{"formula": "β-gallium(III) oxide", "case": "substitutional phosphorus impurity at the oxygen site, on the O site with 4 Ga neighbours at a mean 2.01 Å, net spin 1 μB at charge +4 and 0 μB at charge +3", "xc": "HSE06", "remark": "it has rearranged away from the named sites; one charge is never the lowest (negative U); the same atoms are lower as another defect; an unsure charge correction; one vibration describes it poorly; such values missed their lab check", "S (q = +4, from the q = +3 geometry)": 43, "1D effective phonon energy ħΩ, charge +4, +4/+3 CCD [meV]": 26, "S (q = +3, from the q = +4 geometry)": 64, "1D effective phonon energy ħΩ, charge +3, +4/+3 CCD [meV]": 27, "photoluminescence linewidth at 0 K for recombination of a conduction-band electron with the defect in charge state +4 [eV]": 0.41}
{"formula": "hexagonal germania", "case": "hydrogen in an interstitial position, net spin 1 μB at charge 0 and 0 μB at charge -1", "xc": "HISS", "remark": "one charge is never the lowest (negative U); one vibration describes it poorly; such values missed their lab check", "S (q = 0, from the q = -1 geometry)": 150, "1D effective phonon energy ħΩ, charge 0, 0/-1 CCD [meV]": 18, "S (q = -1, from the q = 0 geometry)": 70, "1D effective phonon energy ħΩ, charge -1, 0/-1 CCD [meV]": 26, "emission linewidth at 0 K for hole capture by the -1 charge state [eV]": 0.54}
{"formula": "alpha-quartz silicon dioxide", "sg": "P3221, #154", "case": "complex formed by a substitutional fluorine impurity at the oxygen site and a substitutional hafnium impurity at the silicon site, net spin 0 μB at charge +1 and 1 μB at charge 0, in a metastable form at charge +1", "xc": "r²SCAN", "remark": "it has rearranged away from the named sites; one charge is never the lowest (negative U); one vibration describes it poorly; from an extrapolated curve; such values missed their lab check", "S (q = 0, from the q = +1 geometry)": 110}
{"formula": "sapphire (aluminum oxide)", "case": "platinum in an interstitial position, net spin 0 μB at charge 0 and 1 μB at charge -1, in a metastable form at charge 0", "xc": "HSE06", "remark": "one charge is never the lowest (negative U); one vibration describes it poorly; from an extrapolated curve; such values missed their lab check", "S (q = -1, from the q = 0 geometry)": 79}
{"formula": "monoclinic zirconium dioxide", "sg": "P21/c, #14", "case": "substitutional carbon impurity at the oxygen site, on the O site with 3 Zr neighbours at a mean 2.09 Å, net spin 1 μB at charge +5 and 0 μB at charge +4, in a metastable form at charge +5", "xc": "HISS", "remark": "it has rearranged away from the named sites; one charge is never the lowest (negative U); one vibration describes it poorly; such values missed their lab check", "S (q = +5, from the q = +4 geometry)": 28, "1D effective phonon energy ħΩ, charge +5, +5/+4 CCD [meV]": 85, "S (q = +4, from the q = +5 geometry)": 38, "1D effective phonon energy ħΩ, charge +4, +5/+4 CCD [meV]": 45, "photoluminescence linewidth at 0 K for recombination of a conduction-band electron with the defect in charge state +5 [eV]": 0.47}
{"formula": "HZO", "sg": "Pc, #7", "case": "substitutional gold impurity at the hafnium site, net spin 1 μB at charge -2 and 0 μB at charge -3", "xc": "HISS", "remark": "it has rearranged away from the named sites; one vibration describes it poorly; such values missed their lab check", "S (q = -2, from the q = -3 geometry)": 99, "1D effective phonon energy ħΩ, charge -2, -2/-3 CCD [meV]": 17, "S (q = -3, from the q = -2 geometry)": 79, "1D effective phonon energy ħΩ, charge -3, -2/-3 CCD [meV]": 16, "photoluminescence linewidth at 0 K for recombination of a conduction-band electron with the defect in charge state -2 [eV]": 0.39}
{"formula": "β-silicon nitride", "case": "complex formed by hydrogen in an interstitial position and hydrogen in an interstitial position, net spin 0 μB at charge +2 and 1 μB at charge +1", "xc": "HISS", "remark": "one charge is never the lowest (negative U); the pair isn't bound at some charges; one vibration describes it poorly; such values missed their lab check", "S (q = +2, from the q = +1 geometry)": 34, "1D effective phonon energy ħΩ, charge +2, +2/+1 CCD [meV]": 142, "1D effective phonon energy ħΩ, charge +1, +2/+1 CCD [meV]": 82}
{"formula": "zinc-blende gallium(III) arsenide", "sg": "F-43m, #216", "case": "complex formed by a substitutional carbon impurity at the arsenic site and an arsenic-site vacancy, net spin 1 μB at charge -1 and 0 μB at charge -2", "xc": "HISS", "remark": "one charge is never the lowest (negative U); the pair isn't bound at some charges; one vibration describes it poorly; such values missed their lab check", "S (q = -1, from the q = -2 geometry)": 76, "1D effective phonon energy ħΩ, charge -1, -1/-2 CCD [meV]": 12, "S (q = -2, from the q = -1 geometry)": 35, "1D effective phonon energy ħΩ, charge -2, -1/-2 CCD [meV]": 13, "emission linewidth at 0 K for hole capture by the -2 charge state [eV]": 0.13}